According to r2SCAN+rVV10, the Sb_Ga defect in chalcopyrite CuGaTe2 (I-42d) (1 in 10) has a substitution energy of 2.00 eV.

According to SevenNet-0 (machine-learned potential), Cs substituting for Rb in RbBS3 (P21/c) (1 in 8) has a substitution energy of -0.13 eV.

According to HSE, Lu substituting for Y in Y2Zn2In (P4/mbm) (1 in 12) has a substitution energy of 0.15 eV.

At the GAM level, the Ge_Si defect in HfSiW (Pnma) (1 in 8) (remark: doubtful: it includes the strain energy of another functional's geometry) shows a substitution energy of 1.32 eV.

At the r²SCAN level, Te substituting for Sb in Al8PAs6Sb (Pmm2) (1 in 4) (remark: doubtful) shows a substitution energy of 0.32 eV.

According to GGA-PBEsol, Nb substituting for V (site 2 of 2) in HfV2MoO10 (Pmn21) (1 in 4) has a substitution energy of -0.48 eV.

According to HSE, the Li_Al defect (8-fold site) in Al3Pd5 (Pbam) (1 in 12) has a substitution energy of 0.95 eV.

At the BEEF-vdW level, the B_N defect in marcasite-type N2Ru (1 in 16) (remark: doubtful: it includes the strain energy of another functional's geometry) shows a substitution energy of -0.12 eV.